DFT results

According to ωB97X-D3(BJ), gaseous SbH2(OEt)⁻ (doublet, anion of: ethoxodihydridoantimony) has a Sb partial atomic charge (Hirshfeld) of -0.17 e, a min. Hirshfeld charge, single terminal H on central Sb of -0.18 e, a most positive Hirshfeld partial charge on a single terminal H at the Sb centre of -0.10 e, a net charge on the OC2H5 ligand from Hirshfeld population analysis of -0.55 e, a Hirshfeld spin population ρ_spin(Sb) of 0.73 and a minimum Hirshfeld spin population on a terminal H atom bonded to the central Sb of 0.01.

At the ωB97X-D3(BJ) level, gaseous SbMe2(iPr) (name: isopropyldimethylantimony) shows a Sb partial atomic charge (Hirshfeld) of 0.26 e, a Hirshfeld charge per methyl ligand of -0.09 e and a Hirshfeld charge of the iPr ligand of -0.07 e.

At the ωB97X-D3(BJ) level, gaseous SbOF (name: fluorooxoantimony) shows a Sb partial atomic charge (Hirshfeld) of 0.69 e, an O partial atomic charge (Hirshfeld) of -0.42 e and a F partial atomic charge (Hirshfeld) of -0.27 e.

According to ωB97X-D3(BJ), gaseous SbH2(NEtMe)⁺ (doublet, cation of: (ethylmethylamido)dihydridoantimony) (remark: the ion is at best metastable) has a Sb partial atomic charge (Hirshfeld) of 0.49 e, a charge from Hirshfeld population analysis on each terminal H bound to the central Sb of -0.02 e, a sum of Hirshfeld atomic charges over the ethylmethylamido ligand of 0.53 e, a Hirshfeld spin population ρ_spin(Sb) of 0.06, an unpaired spin population on each terminal H of the central Sb from Hirshfeld analysis of 0.01 and a spin population on the NMeEt fragment from Hirshfeld analysis of 0.91.

According to ωB97X-D3(BJ), gaseous SbH2Cl (name: chlorodihydridoantimony) has a Sb partial atomic charge (Hirshfeld) of 0.30 e, a partial charge per H atom (Hirshfeld) of -0.05 e and a Cl partial atomic charge (Hirshfeld) of -0.20 e.

According to ωB97X-D3(BJ), gaseous SbHCl⁺ (singlet, cation of: chlorohydridoantimony) has a Sb partial atomic charge (Hirshfeld) of 0.93 e, a H partial atomic charge (Hirshfeld) of 0.01 e and a Cl partial atomic charge (Hirshfeld) of 0.06 e.

According to ωB97X-D3(BJ), gaseous SbPhCl2⁺ (doublet, cation of: dichloro(phenyl)antimony) has a Sb partial atomic charge (Hirshfeld) of 0.69 e, a Hirshfeld charge on the phenyl ligand of 0.32 e, a partial charge per Cl atom (Hirshfeld) of 0.00 e, a Hirshfeld spin population ρ_spin(Sb) of 0.46, a Hirshfeld spin population on the phenyl ligand of 0.30 and a Hirshfeld Nα − Nβ for each Cl atom of 0.12.